When crystalline V3TiN4 on amorphous ZrO2 with 7 O/nm² between them is calculated with DFT (r2SCAN) (remark: a learned potential made the glass; this method failed its lab check), the effective metal work function is 4.058 eV.